PBEsol predicts that the (11-20) surface of Cd2AsBr (space group P3m1) (6.7 Å film) has an E_vac − E_CBM of 4.21 eV.

PBE predicts that the (11-20) face of AgBiS2 (silver bismuth disulfide) (space group R-3m) (4.0 Å thick film) has an E_vac − E_CBM of 3.36 eV.

LDA gives the (010) surface of Pb3Cd2Se5 (space group C2/m) (6.0 Å film) an E_vac − E_CBM of 3.82 eV.

PBE0@PBE predicts that the ordered Mg0.5Zn0.5Se (11-20) surface (space group P3m1) (8.3 Å thick film) has an E_vac − E_CBM of 2.98 eV.

HSE06 gives the LaTeF (100) surface (space group P4/nmm) (8.5 Å thick film) an E_vac − E_CBM of 3.05 eV.

PBE+D3(BJ) predicts that a thin (11-20)-oriented layer of LiGaS2 (lithium gallium sulfide) (~8 Å thick, indexed on the ordered crystal's axes, outermost S replaced by Se) has an E_vac − E_CBM of 3.99 eV.

In experiments on SnO (P4/nmm), the electron affinity is 3.8 eV (printed film about 4 nm thick, UPS). rev-vdW-DF2 gives a 2D form of tetragonal stannous oxide (layer count 4) an E_vac − E_CBM of 3.95 eV.

In the lab, TiO2 (phase not stated) shows an electron affinity of 4.2 eV (approximate, solar cell photoanode). PBEsol predicts that the (010) surface of brookite TiO2 (space group Pbca) (9.2 Å film) has an E_vac − E_CBM of 5.29 eV.